We ran DFT-PBEsol on MgZnO2 in P3m1 and found that its lattice parameter a is 3.263 Å, its unit-cell edge length c is 15.44 Å, its ρ_calc is 4.258 g/cc and its average nearest-neighbor distance is 1.973 Å.

When VNbS4 in Cmmm (+1% biaxial strain in the (001) plane) is calculated with MACE-MPA-0 (machine-learned potential), the atomic volume is 19.2 Å³/atom.